HSE06 run on SrAl2Te4 in Cccm finished: theoretical VBM–CBM gap = 2.25 eV
PET-OMat-S (machine-learned potential) run on Ti2ZrAl6 in P6/mmm, no. 191 (remark: without LO-TO splitting) finished: highest Γ-point phonon frequency = 433 cm⁻¹